## wurtzite aluminum nitride, zirconium replacing aluminum paired with a native nitrogen interstitial, q = -2, point group Cs
HSE06 at r2SCAN's lattice results
mean distance from N to 3 Al neighbours (for the defect's N, 72-site cell, one k-point): 1.979 Å

## cubic RuAl (ruthenium aluminide) (Pm-3m), Pd randomly substituted for Ru, c = 11.8/100 per lattice site, or 24% relative to Ru sites only
LDA on PBEsol geometries results
density of states at the Fermi level: 0.52 states/(eV atom)

## CF2C(O)CHC(CF3)O adsorbed on Al/Cu-terminated θ-CuAl2(101)
rev-vdW-DF2 results
shortest bond from adsorbate O to surface Al: 1.80 Å
longest O-C bond length within the adsorbate: 1.39 Å
longest C-C bond length within the adsorbate: 1.51 Å
longest C-F bond length within the adsorbate: 1.37 Å

## α-cristobalite SiO2(101) with 4.9 single silanols per nm², reaction La-O-H* + ZnEt2 → La-O-ZnEt* + C2H6 (next cycle's ligand exchange; following O-H* + LaCp3 → O-La(C5H5)2* + CpH and then O-La(C5H5)2* + H2O → O-La(C5H5)(OH)* + CpH and then O-La(C5H5)(OH)* + H2O → O-La(OH)2* + CpH; the grafted La is bonded to two O and two OH of the surface), 1.63 nm² cell
r2SCAN+rVV10 results
remark: the starting surface has a lower form
highest occupied level of the slab (before the step, relative to vacuum): -7.07 eV
lowest unoccupied level of the slab (before the step, relative to vacuum): -1.37 eV
change in the cell's outward dipole (at the transition state, from the surface before the step): 0.14 e Å